Simulation summary

Formula  Case  Theory  Remark  Harmonic frequency ω [cm-1]  Harmonic freq. (deuterated, H → D) [cm-1]
α-cristobalite SiO2(101) surface with 4.9 single silanol groups per nm²  band of the symmetric Mo-Cl stretch of Cl bonded to Mo (one mode per cell) at the reacting site after the step O-H* + MoCl5 → O-MoCl4* + HCl, cell area 1.6 nm²  r²SCAN+rVV10  such values missed their lab check in r2SCAN+rVV10; the product may have lower forms; less sure, as it couples to atoms that were held  402  403